First-principles data

Formula, Space group, System, Method, Result
(11-20) trigonal B3P2As surface, #156, t_film = 8.1 Å, HSE06, computed direct band gap 1.613 eV
AlP3, -, "slab model of the (10-11) surface, slab thickness of about 10 Å", r2SCAN, computed direct band gap 1.173 eV
(010) monoclinic ordered Ga0.5Al0.5P0.25Sb0.75 surface, #8, t_film = 4.2 Å, HSE06, computed direct band gap 2.149 eV
(010) double perovskite MgLa2PtO6 surface, -, t_film = 8.5 Å, HSE06, computed direct band gap 1.943 eV
orthorhombic SrMgH4, #36, -, sX-LDA, computed direct band gap 3.734 eV
(010) monoclinic RbK2SnSb3 surface, #8, t_film = 4.3 Å, HISS+SOC, computed direct band gap 0.592 eV
NaSrBi, -, "slab model of the (10-10) surface, thickness t ≈ 7 Å (ordered-cell indices), Ba substitution at the outermost Sr sites", GW (G0W0@r²SCAN), computed direct band gap 1.039 eV
hexagonal LiBa2CuP2, #187, -, HSE06, computed direct band gap 1.264 eV; hole eff. mass (directional harmonic avg.) 0.237 m0
Bi3SbS6, -, "(110) film, about 8 Å thick (on the ordered crystal's own axes), with Se for the outermost S", HSEsol, computed direct band gap 1.142 eV
(10-10) trigonal K2Mg2Si2O7 surface, #162, t_film = 8.8 Å, HSE06, computed direct band gap 4.672 eV
(110) monoclinic Cs3BP2 surface, #15, t_film = 6.6 Å, HSE06, computed direct band gap 1.593 eV
trigonal Sc2CF2, #164, "2D form, 4L", HSE06+D3, computed direct band gap 2.394 eV